Simulation summary

Calculations on B19 TiPt with r2SCAN-L yield an average DOS within approximately ±0.2 eV of the Fermi level of 0.964 states/eV per atom and a ⟨vF⟩ of 3.509 10⁵ m/s.
Calculations on Fe2Co2Pd (I4/mmm) with r2SCAN meta-GGA yield a theoretical band-gap energy of 0.0 eV.
With r2SCAN meta-GGA, we obtain for the (10-10) surface of MgSc2Hf (R-3m) (9.2 Å film) a surface energy of 1.4 J/m^2.
With rVV10, we obtain for a sheet of MoReSe4 (Pmmn) (1 layer) a cleavage energy of 0.5 J/m^2.
With r2SCAN meta-GGA, we obtain for a neutral palladium vacancy (V_Pd) (next to 2 Cu and 10 Pd) in cubic Pd7Cu (Fm-3m, cubic) (Pd-rich environment, 32 atoms per supercell) (remark: doubtful) an energy of formation of 1.3 eV.
Calculations on the (11-20) surface of delafossite ScAgO2 (R-3m) (8.0 Å film) with DFT-LDA (remark: doubtful: it includes the strain energy of another functional's geometry) yield a surface energy of 1.2 J/m^2.
With DFT (PBEsol), we obtain for the (110) surface plane of orthorhombic InGaAsSb (P222_1, orthorhombic) (4.3 Å slab) an electron affinity (EA) of 3.8 eV.
With r2SCAN+SOC, we obtain for a neutral aluminum antisite on the niobium site (Al_Nb) in tetragonal Ti2NbAl9 (I4/mmm, tetragonal) (simulation box of 48 atoms) an average DOS within approximately ±0.4 eV of the Fermi level of 0.307 states/eV per atom.
Calculations on hexagonal TiIrGe (P-6m2, hexagonal) with r2SCAN+SOC yield an average DOS within approximately ±0.4 eV of the Fermi level of 0.611 states/eV per atom.
With r2SCAN meta-GGA, we obtain for bismuth incorporated on the zirconium sublattice (Bi_Zr) (12-fold site) in tetragonal Zr5Te4 (I4/m, tetragonal) (1 in every 15 substituted) an average DOS within approximately ±0.4 eV of the Fermi level of 0.552 states/eV per atom.
Calculations on tetragonal YAu4Ag2 (I4/mmm, tetragonal) with r2SCAN meta-GGA yield an average DOS within approximately ±0.4 eV of the Fermi level of 0.431 states/eV per atom.
With DFT (PBEsol), we obtain for the (001) surface plane of orthorhombic NbPtSi (Pnma, orthorhombic) (3.7 Å slab) an average DOS within approximately ±0.2 eV of the Fermi level of 0.803 states/eV per atom.
With PET-OMat-S (machine-learned potential), we obtain for monoclinic Pt3Ni7 (C2/m, monoclinic) a volume per atom of 12 Å^3/atom.
Calculations on a neutral La vacancy in LaFe (P63/mmc) (32-atom cell) with DFT (PBEsol) yield a mean radial displacement of the defect's first coordination shell (positive outward) of -0.067 angstrom and a maximum host-atom displacement of 0.096 angstrom.
With DFT (PBEsol), we obtain for the (101) surface plane of tetragonal Ni4Cu5 (I4/mmm, tetragonal) (9.5 Å slab) an average DOS within approximately ±0.2 eV of the Fermi level of 1.140 states/eV per atom, a spin polarization near the Fermi level of -51.76 % and a highest spin moment of any atom of 0.393 Bohr magnetons.
Calculations on F substituting for Cl in RbRuCl6 (R-3m) (1 in 24) with SevenNet-l3i5+D3(BJ) (machine-learned potential) yield a substitution energy of -1.5 eV.
Calculations on Co4CuGa5 (P4/mmm) with DFT (PBEsol) yield a c13 of 153.8 GPa, a c33 of 216.8 GPa, a c44 of 104.8 GPa, a highest spin moment of any atom of 0.307 Bohr magnetons, a ν (Hill average) of 0.329 and a polycrystalline longitudinal sound velocity of 5.394 km s⁻¹.
Calculations on the (110) surface plane of tetragonal LaYInGa (P4mm, tetragonal) (7.8 Å slab) with DFT (PBEsol) yield a surface energy of 1.0 J/m^2.
With r2SCAN meta-GGA, we obtain for a thin (001)-oriented layer of Ta2W (with a thickness of about 10 Å) an average DOS within approximately ±0.2 eV of the Fermi level of 0.651 states/eV per atom.
With OFR2, we obtain for a neutral vanadium antisite on the yttrium site in scheelite-type yttrium vanadate (24-atom cell, μi = μi(pure element)) (remark: doubtful: it includes the strain energy of another functional's geometry) an energy of formation of 5.6 eV.
With DFT (PBEsol), we obtain for a thin (10-10)-oriented layer of PdAuSb2 (with a thickness of about 15 Å) a vacuum work function of 4.6 eV.
With HSE06 hybrid DFT, we obtain for the (11-20) surface plane of trigonal Co2NiCu (P3m1, trigonal) (7.4 Å slab) (remark: doubtful: it includes the strain energy of another functional's geometry) a surface energy of 1.5 J/m^2.
With PET-OMAD-S (machine-learned potential), we obtain for the (110) surface plane of cubic TaMo3 (Fm-3m, cubic) (6.7 Å slab) a surface energy of 3.0 J/m^2.
With HSE06 hybrid DFT, we obtain for the (010) surface plane of monoclinic Ti3V2C5 (C2/m, monoclinic) (4.2 Å slab) a vacuum work function of 3.7 eV.
Calculations on the (110) surface plane of tetragonal VFeGa (I4mm, tetragonal) (10.0 Å slab) with r2SCAN+rVV10 yield an average DOS within approximately ±0.2 eV of the Fermi level of 0.848 states/eV per atom.
With HSE06+D3(BJ), we obtain for aluminum incorporated on the tin sublattice (Al_Sn) (next to 4 S and 2 Se) in monoclinic Hf2Sn2S7Se (Pm, monoclinic) (1 in every 4 substituted) (remark: doubtful: it includes the strain energy of another functional's geometry) a substitution energy of -0.5 eV.
Calculations on bismuth incorporated on the zirconium sublattice (Bi_Zr) in a sheet of ZrNbSe4 (1 in every 6 substituted) with vdW-DF3-opt2 (remark: doubtful: it includes the strain energy of another functional's geometry) yield a substitution energy of 3.9 eV.
With HISS, we obtain for an isolated sheet of ruthenium monosulfide an average DOS within approximately ±0.4 eV of the Fermi level of 0.191 states/eV per atom.
Calculations on tetragonal CaMg2Y3 (P4/mmm, tetragonal) with r2SCAN-L yield a theoretical band-gap energy of 0.0 eV.
Calculations on the (001) surface plane of tetragonal TiGaAl (I4_1/amd, tetragonal) (12.0 Å slab) with r2SCAN meta-GGA yield an average DOS within approximately ±0.2 eV of the Fermi level of 0.443 states/eV per atom.
Calculations on the (110) surface plane of cubic MnRhCoSi (F-43m, cubic) (8.1 Å slab) with DFT (PBEsol) yield a vacuum work function of 4.8 eV.
With DFT-LDA, we obtain for a neutral S vacancy (site 4 of 7) in Mg2Zn6S7Se (Cm) (32-atom cell, from the pure elements) (remark: doubtful: it includes the strain energy of another functional's geometry) an energy of formation of 4.3 eV.